{"formula": "anti-K2NiF4-type Ca4As2O", "case": "(100) surface, 4.5 Å film", "xc": "PET-MAD-S 1.6 (machine-learned potential)", "surface energy σ [J m⁻²]": 0.81}